## RbSmO2 in R-3m, Sm on Rb's site, in the growth that favours it most
r2SCAN with HSE06 band edges results
remark: further charges may be stable
defect formation energy with EF halfway between the VBM and CBM: -0.03 eV

## orthorhombic InBiBa2Se5 in Cmc2_1, orthorhombic, missing Bi atom (VBi), at the allowed chemical potentials that minimize its formation energy
r2SCAN+rVV10 with HSE06 band edges results
remark: further charges may be stable
defect formation energy with EF halfway between the VBM and CBM: 1.68 eV

## orthorhombic Ti3GeO8 in C222, orthorhombic, missing Ti atom (VTi), Wyckoff site 4k, x = 0.25, y = 0.25, z = 0.75, growth conditions minimizing the defect formation energy
r2SCAN with HSE06 band edges results
defect formation energy with EF halfway between the VBM and CBM: 5.15 eV

## TlTaS3 in Pnma, Ta vacancy, in the growth that favours it most
r2SCAN with HSE06 band edges results
remark: further charges may be stable
defect formation energy with EF halfway between the VBM and CBM: 1.13 eV

## stannite CZSiS, Si-site P (PSi), at the allowed chemical potentials that minimize its formation energy
r2SCAN with HSE06 band edges results
defect formation energy with EF halfway between the VBM and CBM: 1.47 eV

## orthorhombic ordered Hg0.5Zn0.5Se in Pna2_1, orthorhombic, Zn on the Hg site (ZnHg), at the allowed chemical potentials that minimize its formation energy
r2SCAN+rVV10 with HSE06 band edges results
defect formation energy with EF halfway between the VBM and CBM: 0.04 eV

## Al4TiO8 in C2/m, O vacancy, site 4i at 0.36 0 0.54, in the growth that favours it most
r2SCAN with HSE06 band edges results
remark: further charges may be stable
defect formation energy with EF halfway between the VBM and CBM: -1.24 eV

## rhombohedral SbAsTeSe2 in R3m, rhombohedral, Sb-site Tm (TmSb), at the allowed chemical potentials that minimize its formation energy
r2SCAN+rVV10 with HSE06 band edges results
defect formation energy with EF halfway between the VBM and CBM: 0.15 eV